Calculated properties

When C8H10INO (P-1) is calculated with rVV10, the formation enthalpy is -0.3 eV atom⁻¹.
We ran SCAN+rVV10 on Zn2SnSiP4 (I-4) and found that its electron effective mass m* is 0.40 m_0.
When CuSn2Sb3 (Cc) (at 1 GPa) is calculated with N12, the average DOS within approximately ±0.4 eV of the Fermi level is 0.155 states/eV per atom.
When ScCrFe2C (P4/mmm) is calculated with PBEsol (remark: doubtful), the total magnetic moment per atom is 0.5 μ_B/atom.
We ran mBJ on AuRhO2 (R-3m) and found that its electron effective mass m* is 0.61 m_0.
When SmOCl (R-3m) is calculated with PBEsol, the D_calc is 5.418 g/cm3, the average nearest-neighbour interatomic distance is 2.462 Å, the cell length a is 3.877 Å, the lattice parameter c is 28.51 Å and the average distance from the Cl site to its 10 nearest neighbors is 3.359 Å.
When Ba2SrIn2As4 (C2/m) (+0.8% biaxial strain in the (001) plane) is calculated with PET-OMat-S (machine-learned potential), the E(ε) − E(0) is 0.785 meV atom⁻¹ and the average in-plane stress (σxx + σyy)/2 (tensile > 0) is 0.500 GPa.
We ran r2SCAN+D3(BJ) on Cu2RhBr6 (R-3) and found that its total magnetic moment per atom is 0.1 μ_B/atom.
When IrGa2 (C2/m) is calculated with r2SCAN, the average DOS within approximately ±0.2 eV of the Fermi level is 0.229 states/eV per atom.
We ran PET-OMat-S (machine-learned potential) on Fe4ZnGa3 (R-3m) and found that its elastic stiffness coefficient c11 is 220.9 GPa, its elastic stiffness coefficient c12 is 85.25 GPa, its elastic stiffness coefficient c13 is 49.10 GPa, its elastic stiffness coefficient c33 is 258.6 GPa and its elastic stiffness coefficient c44 is 32.77 GPa.
We ran MS-B86bl on ordered Pt2Ge0.5Si0.5 (P4/mmm) and found that its theoretical bandgap is 0.0 eV.
When Ru4Fe2NiAl7 (C2/m) is calculated with PBEsol, the mean atomic volume is 13 A^3/atom.
We ran evGW0@r2SCAN on PbZrN2 (R-3m) and found that its theoretical Eg^dir is 1.516 eV.
When CdGa2 (I4/mmm) (on the lattice of InGa2) is calculated with LDA, the average DOS within approximately ±0.2 eV of the Fermi level is 0.388 states/eV per atom and the Fermi-surface average of vF is 11.86 10⁵ m/s.
We ran r2SCAN on IrMn3Ag2 (Pm) (-2% biaxial strain in the (001) plane) and found that its total magnetic moment per atom is 0.6 μ_B/atom.
When La2Zn5Sn3 (P-4m2) is calculated with HSE06, the formation enthalpy is -0.3 eV atom⁻¹.
When Ag2InSeS2 (Cc) (+3% biaxial strain in the (001) plane) is calculated with r2SCAN (remark: doubtful: the average over energy may be far from the value at the Fermi level itself, and can even change the other way), the average DOS within approximately ±0.4 eV of the Fermi level is 0.487 states/eV per atom.
When Sn2Cd6S7Se (P3m1) is calculated with r2SCAN, the D_calc is 4.541 g/cm3, the average nearest-neighbour interatomic distance is 2.581 Å, the cell length a is 4.200 Å, the lattice parameter c is 29.09 Å and the average distance from the Sn site to its 4 nearest neighbors is 2.829 Å.
We ran r2SCAN on NbRuCoAl (F-43m) and found that its elastic stiffness coefficient c12 is 169.4 GPa, its elastic stiffness coefficient c44 is 122.9 GPa, its maximum local spin moment is 1.204 μB, its ν (Hill average) is 0.304, its longitudinal sound speed in the polycrystalline material is 6.430 km/s and its speed of sound (shear waves, polycrystal) is 3.413 km/s.
We ran LDA on HfO2 (Pbca) and found that its harmonic average of the effective mass of holes over crystal directions is 1.681 m_0.
When Bi5SiS4 (I4/m) is calculated with BLYP, the average DOS within approximately ±0.2 eV of the Fermi level is 0.683 states/eV per atom.
When SnGeBi4Te8 (Cm) (+1.5% uniaxial strain along [010]) is calculated with r2SCAN+D3(BJ), the maximum first-shell Bi–neighbour separation r_max is 3.290 Å and the mean ε_trans is -0.540 %.
We ran PBEsol on Cd2HgBeTe4 (Cm) and found that its mean atomic volume is 31 A^3/atom.
We ran WC on Ba3Sr3Pb2SbGe3 (C2) (+2% biaxial strain in the (010) plane, other dimensions held) and found that its theoretical bandgap is 0.0 eV.
When La4Ru4AlGa (C2) (+1.2% biaxial strain in the (100) plane) is calculated with PBEsol, the average DOS within approximately ±0.2 eV of the Fermi level is 0.582 states/eV per atom, the E(ε) − E(0) is 1.609 meV atom⁻¹ and the average in-plane stress (σxx + σyy)/2 (tensile > 0) is 1.090 GPa.
When RbYbBr3 (Pm-3m) is calculated with PBEsol (remark: 4f levels left out), the shear modulus (VRH average) is 13.08 GPa, the Young's modulus (Voigt–Reuss–Hill average) is 33.47 GPa, the elastic stiffness coefficient c11 is 60.29 GPa, the elastic stiffness coefficient c12 is 7.75 GPa and the elastic stiffness coefficient c44 is 7.87 GPa.
We ran r2SCAN on Hf3WO8 (P-4m2) and found that its formation enthalpy is -3.3 eV atom⁻¹.
When VCu3 (Fm-3m) is calculated with PET-OMat-S (machine-learned potential), the formation enthalpy is 0.2 eV atom⁻¹.
When Pd5Ni (P-62m) is calculated with PBEsol, the total magnetic moment per atom is 0.4 μ_B/atom.
We ran HSE06 on Fe9O10 (P-1) (remark: not the ground state; doubtful: it includes the strain energy of another functional's geometry) and found that its formation enthalpy is -1.5 eV atom⁻¹.
When La3Al15Ge5O37 (Cc) is calculated with MACE-MPA-0 (machine-learned potential) (remark: without LO-TO splitting), the highest phonon wavenumber at q = 0 (without LO–TO splitting) is 894 1/cm.
When Mo2S2SeTe (P3m1) (-1% biaxial strain in the (0001) plane) is calculated with HSE03, the theoretical Eg^dir is 1.532 eV.